First-principles data

Crystal & System & Method & Remark & Ionization energy [eV] \\
\hline
indium monotelluride & sheet, bilayer, 0° twist, Te at the hollow site & HSE03 & doubtful & 5.24 \\
tungsten disulfide & sheet, parallel bilayer, S-on-S stacking & RPBE & - & 5.44 \\
MoSeTe & sheet, two monolayers stacked with a 180° twist, tellurium above molybdenum & vdW-DF & doubtful & 5.72 \\
gallium(II) sulfide & sheet, parallel bilayer, S-on-S stacking & MS2 & - & 6.28 \\
SnSSe & sheet, parallel bilayer, Se-on-S stacking & rev-vdW-DF2 & doubtful & 6.56 \\
WSeTe & sheet & SCAN & doubtful & 5.46 \\
BiSbSe$_{3}$ & sheet, parallel bilayer, Se-on-Sb stacking & vdW-DF-C09 & doubtful & 5.43 \\
SSb2SeTe & two-dimensional structure, bilayer, parallel stacking, Te over Sb & r2SCAN+D3(BJ) & doubtful & 5.93 \\
BiSbSeTe$_{2}$ & sheet, two monolayers stacked with a 180° twist, tellurium above antimony & r2SCAN+rVV10 & doubtful & 5.02 \\
InSbTe3 & sheet, two layers, turned 180°, Te over a deeper Te & PBE+D3 & doubtful: the k-points may have missed a band edge, or a crossing of bands & 4.34 \\
Al$_{2}$SeS & sheet, parallel bilayer, Se-on-S stacking & PBE+D3(BJ) & doubtful & 5.94 \\
Bi2SeTe2 & sheet, two layers, turned 180°, Te over Te & HSE06@PBE & doubtful & 5.95 \\